| Formula | Symmetry | Case | Method | Remark | Average Fermi velocity [×10⁵ m/s] |
|---|---|---|---|---|---|
| orthorhombic PdSn4 | No. 68 | after r2SCAN structural relaxation, unit cell with c < a < b | HSE06 | - | 9.07 |
| Sr3Ge2N2 | P21/m | r2SCAN structure, axes b < a < c | r2SCAN | - | 5.47 |
| CsCl-type ZrOs | - | r2SCAN-optimized geometry | r2SCAN | - | 9.40 |
| Lu5Si3 | P63/mcm | r2SCAN structure | r2SCAN with spin–orbit coupling | - | 3.10 |
| hexagonal BaCu | No. 194 | r2SCAN-optimized geometry | HSE06 | without dispersion, so weakly bound layers or chains may lie too far apart | 5.84 |
| tetragonal In4PbBi3 | No. 140 | r2SCAN-optimized geometry | r2SCAN | without dispersion, so weakly bound layers or chains may lie too far apart | 6.94 |
| tetragonal LiRhSn4 | No. 140 | r2SCAN-optimized geometry | PBEsol | - | 6.66 |
| tetragonal CaAu2Ge2 | No. 139 | r2SCAN-optimized geometry | PBEsol | - | 9.60 |
| orthorhombic NaAuIn2 | No. 63 | at the r2SCAN equilibrium geometry, lattice constants ordered a < c < b | LAK | - | 8.79 |
| tetragonal Ta4N5 | No. 87 | r2SCAN-optimized geometry | LAK | - | 9.23 |
| L21 Pd2HfAl | - | r2SCAN-optimized geometry | r2SCAN | the lattice has imaginary phonons at 295 K in one or more functionals | 5.41 |
| cubic Ti2Rh6B | No. 225 | r2SCAN-optimized geometry | HSE06 | - | 5.61 |
| rhombohedral Lu3Pd4 | No. 148 | r2SCAN-optimized geometry | r2SCAN | - | 5.14 |
| hexagonal ZrAuGa | No. 187 | r2SCAN-optimized geometry | HSE06 | - | 4.39 |
| orthorhombic Zr5Rh2In4 | No. 55 | after r2SCAN structural relaxation, unit cell with c < a < b | r2SCAN with spin–orbit coupling | - | 4.62 |
| 9R Li | R-3m | r2SCAN structure | PBEsol | - | 8.30 |